DFT results

BaInAs (No. 62) by DFT-r2SCAN => density of states within about 0.4 eV of the Fermi level 0.191 states/eV per atom
Mg$_3$Y$_3$Rh$_2$Zn (No. 157) by AM05 => density of states within about 0.4 eV of the Fermi level 0.658 states/eV per atom
Y$_8$P$_4$Se$_3$ (No. 12) by DFT-HSE06 => density of states within about 0.4 eV of the Fermi level 0.294 states/eV per atom
Rh2AsBi (P21/c) by DFT-PBEsol => density of states within about 0.4 eV of the Fermi level 0.544 states/eV per atom, shear modulus (Hill average) 40.06 GPa, Young's modulus (Hill average) 108.9 GPa, Poisson's ratio (Hill average) 0.359, longitudinal speed of sound in a polycrystal 4.027 km/s, transverse speed of sound in a polycrystal 1.887 km/s
A15 Mo$_3$Ge, Mo-site Sn (Sn$_{\mathrm{Mo}}$), 1/24 substitution by DFT-PBEsol => density of states within about 0.4 eV of the Fermi level 0.540 states/eV per atom
Pt$_3$AgCu$_2$Al$_2$ (No. 47), neutral Al vacancy (V$_{\mathrm{Al}}$), simulation box of 32 atoms by HISS => density of states within about 0.4 eV of the Fermi level 0.198 states/eV per atom
B2 ruthenium aluminide, Al-site Hf (Hf$_{\mathrm{Al}}$), 1/16 substitution by DFT-HSE06 => density of states within about 0.4 eV of the Fermi level 0.600 states/eV per atom
Ta$_2$Pt$_9$Al (No. 123), Ta-site Nb (Nb$_{\mathrm{Ta}}$), 1/4 substitution by DFT-PBEsol => density of states within about 0.4 eV of the Fermi level 0.656 states/eV per atom
Ti$_4$CuPt$_3$Al$_8$ (No. 139) by DFT-r2SCAN (remark: doubtful: the average over energy may be far from the value at the Fermi level itself, and can even change the other way) => density of states within about 0.4 eV of the Fermi level 0.432 states/eV per atom
IrAlO$_4$ (No. 109), neutral N interstitial (N$_{\mathrm{i}}$), simulation box of 48 atoms by DFT-r2SCAN => density of states within about 0.4 eV of the Fermi level 0.319 states/eV per atom
BaCo$_6$As$_4$ (No. 139), As-site Ga (Ga$_{\mathrm{As}}$) (4-fold site), 1/16 substitution by DFT-r2SCAN => density of states within about 0.4 eV of the Fermi level 0.650 states/eV per atom
Nb$_3$Ir$_5$ (No. 38) by optB88-vdW => density of states within about 0.4 eV of the Fermi level 0.697 states/eV per atom
Sc5Pd4Si6 (Immm) by DFT-PBEsol => density of states within about 0.4 eV of the Fermi level 0.336 states/eV per atom
Ti$_3$PdAl$_2$ (No. 65) by DFT-HSE06 => density of states within about 0.4 eV of the Fermi level 0.699 states/eV per atom
Mg$_2$VO$_4$ (No. 227), Mg-site Ir (Ir$_{\mathrm{Mg}}$), 1/8 substitution by DFT-PBEsol => density of states within about 0.4 eV of the Fermi level 0.331 states/eV per atom, spin polarisation near the Fermi level 95.89 %, net spin moment of the cell 5 μB, largest spin moment on one atom 0.974 μB
Mg$_5$ZnGa$_6$ (No. 71), Mg-site In (In$_{\mathrm{Mg}}$) (site 1 of 3), 1/15 substitution by GAM => density of states within about 0.4 eV of the Fermi level 0.367 states/eV per atom
TiAuIn$_2$ (No. 123) by DFT-PBEsol => density of states within about 0.4 eV of the Fermi level 0.545 states/eV per atom
T′-phase lanthanum cuprate by HSE12 => density of states within about 0.4 eV of the Fermi level 0.087 states/eV per atom
YPd$_6$Bi (No. 123) by DFT-PBEsol => density of states within about 0.4 eV of the Fermi level 0.408 states/eV per atom
Y3AgAl3Ge2 (P31m), neutral Ge vacancy, 27-atom cell by DFT (LDA) => density of states within about 0.4 eV of the Fermi level 0.452 states/eV per atom
TaAgPt$_3$ (No. 8) by DFT-PBEsol => density of states within about 0.4 eV of the Fermi level 0.555 states/eV per atom, shear modulus (Hill average) 93.58 GPa, Young's modulus (Hill average) 249.1 GPa, highest zone-centre vibration of the computed cell 195.9 cm⁻¹, energy of mixing from TaAg4 and TaPt4 in the I4/m structure -87.52 meV/atom, Poisson's ratio (Hill average) 0.331
B20 PdAl, Al-site Cr (Cr$_{\mathrm{Al}}$), 1/16 substitution by TM => density of states within about 0.4 eV of the Fermi level 0.332 states/eV per atom, spin polarisation near the Fermi level 21.36 %, net spin moment of the cell 2.613 μB, largest spin moment on one atom 3.164 μB
HfRh$_6$Sn (No. 123), Sn-site Pb (Pb$_{\mathrm{Sn}}$), 1/4 substitution by DFT-r2SCAN => density of states within about 0.4 eV of the Fermi level 0.841 states/eV per atom
AuNbS$_3$ (No. 63) by TPSS => density of states within about 0.4 eV of the Fermi level 0.083 states/eV per atom